Simulation summary

| crystal | symmetry | case | method | remark | result |
|---|---|---|---|---|---|
| Hf4S7Se | P3m1 | -0.75% biaxial strain in the (0001) plane | revPBE | - | m_h* (harmonic average over directions) 0.668 m0 |
| Bi2Sb2Se3Te3 | R3m, rhombohedral | uniaxial strain ε = +1% along [1-100] | PBE+D3(BJ) | doubtful: the gap is so narrow that the bands may be inverted | m_h* (harmonic average over directions) 0.119 m0 |
| Na3ScF2Cl4 | I4/mmm, tetragonal | at the lattice parameters of Na3ScF2Br4 | DFT-PBE | doubtful | m_h* (harmonic average over directions) 4.665 m0 |
| aluminum nitride | - | (10-10) biaxial strain, ε = -2.4% | DFT-PBE | - | m_h* (harmonic average over directions) 0.666 m0; ΔE vs. the undeformed cell 15.51 meV per atom; average in-plane normal stress (+ tensile, − compressive) -9.809 GPa |
| GeBi4Te7 | P-3m1 | - | rev-vdW-DF2 | - | m_h* (harmonic average over directions) 0.079 m0 |
| scandium nitride | P63/mmc, hexagonal | [0001]–[1-100] shear strain: +2.25% | DFT (LDA) | doubtful: the gap is so narrow that the bands may be inverted | m_h* (harmonic average over directions) 0.328 m0 |
| AgLiTe | Pnma | - | DFT-PBEsol | doubtful | m_h* (harmonic average over directions) 0.369 m0 |
| Ga4TeSeS2 | - | isolated sheet | DFT-PBEsol | - | m_h* (harmonic average over directions) 0.212 m0 |
| CaVAsO6 | Cm, monoclinic | (001) biaxial strain, ε = -1% | DFT-r2SCAN | doubtful | m_h* (harmonic average over directions) 6.076 m0 |
| In4Se3S | P3m1 | - | PBEsol+D3(BJ) | - | m_h* (harmonic average over directions) 0.114 m0 |
| GaAlInB5N8 | Pm, monoclinic | - | DFT-PBEsol | doubtful | m_h* (harmonic average over directions) 0.989 m0 |
| tellurium dibromide | P42/mnm, tetragonal | at the lattice parameters of TeI2 | rev-vdW-DF2 | - | m_h* (harmonic average over directions) 0.798 m0 |